Simulation summary

| compound | case | functional | result |
|---|---|---|---|
| gaseous GeCl4(PMe3) | name: tetrachloro(trimethylphosphine)germanium | ωB97M-V//ωB97X-D3(BJ) | Cl 3p share of the extra electron's orbital in the relaxed anion 41 %; Ge 4s share of the extra electron's orbital in the relaxed anion 32 %; P 3p share of the extra electron's orbital in the relaxed anion 8 %; Ge 4p share of the extra electron's orbital in the relaxed anion 7 %; root-mean-square radius of the extra electron's orbital in the relaxed anion 2.4 Å |
| gaseous Sn(CH2SiMe3)Cl3 | name: trichloro(trimethylsilylmethyl)tin | ωB97M-V//ωB97X-D3(BJ) | Cl 3p share of the extra electron's orbital in the relaxed anion 35 %; Sn 5s share of the extra electron's orbital in the relaxed anion 27 %; Sn 5p share of the extra electron's orbital in the relaxed anion 26 %; C 2p share of the extra electron's orbital in the relaxed anion 6 %; root-mean-square radius of the extra electron's orbital in the relaxed anion 2.3 Å |
| gaseous SiCpCl3 | name: trichloro(cyclopentadienyl)silane | ωB97M-V//ωB97X-D3(BJ) | Cl 3p share of the extra electron's orbital in the relaxed anion 35 %; Si 3p share of the extra electron's orbital in the relaxed anion 28 %; Si 3s share of the extra electron's orbital in the relaxed anion 26 %; C 2p share of the extra electron's orbital in the relaxed anion 4 %; share of the extra electron's orbital in the relaxed anion that lies outside the free atoms' occupied shells 4 %; root-mean-square radius of the extra electron's orbital in the relaxed anion 2.1 Å |
| gaseous GeCl3(NEt2) | name: trichloro(diethylamino)germane | ωB97M-V//ωB97X-D3(BJ) | Cl 3p share of the extra electron's orbital in the relaxed anion 44 %; Ge 4s share of the extra electron's orbital in the relaxed anion 28 %; Ge 4p share of the extra electron's orbital in the relaxed anion 17 %; root-mean-square radius of the extra electron's orbital in the relaxed anion 2.2 Å |
| gaseous SnPhCl3 | name: trichloro(phenyl)tin | ωB97M-V//ωB97X-D3(BJ) | Cl 3p share of the extra electron's orbital in the relaxed anion 36 %; Sn 5s share of the extra electron's orbital in the relaxed anion 28 %; Sn 5p share of the extra electron's orbital in the relaxed anion 24 %; C 2p share of the extra electron's orbital in the relaxed anion 6 %; root-mean-square radius of the extra electron's orbital in the relaxed anion 2.3 Å |
| gaseous SnCl3(NH2) | name: amidotrichlorotin | ωB97M-V//ωB97X-D3(BJ) | Cl 3p share of the extra electron's orbital in the relaxed anion 41 %; Sn 5s share of the extra electron's orbital in the relaxed anion 31 %; Sn 5p share of the extra electron's orbital in the relaxed anion 20 %; root-mean-square radius of the extra electron's orbital in the relaxed anion 2.2 Å |
| gaseous SF3Cl | name: chlorotrifluorosulfur | ωB97M-V//ωB97X-D3(BJ) | Cl 3p share of the extra electron's orbital in the relaxed anion 44 %; S 3p share of the extra electron's orbital in the relaxed anion 28 %; F 2p share of the extra electron's orbital in the relaxed anion 19 %; S 3s share of the extra electron's orbital in the relaxed anion 7 %; root-mean-square radius of the extra electron's orbital in the relaxed anion 1.8 Å |
| gaseous SiEtCl3 | name: trichloro(ethyl)silane | ωB97M-V//ωB97X-D3(BJ) | Cl 3p share of the extra electron's orbital in the relaxed anion 35 %; Si 3p share of the extra electron's orbital in the relaxed anion 30 %; Si 3s share of the extra electron's orbital in the relaxed anion 25 %; share of the extra electron's orbital in the relaxed anion that lies outside the free atoms' occupied shells 5 %; root-mean-square radius of the extra electron's orbital in the relaxed anion 2.1 Å |
| gaseous GeFCl3 | name: trichlorofluorogermane | ωB97M-V//ωB97X-D3(BJ) | Cl 3p share of the extra electron's orbital in the relaxed anion 49 %; Ge 4s share of the extra electron's orbital in the relaxed anion 32 %; Ge 4p share of the extra electron's orbital in the relaxed anion 11 %; root-mean-square radius of the extra electron's orbital in the relaxed anion 2.2 Å |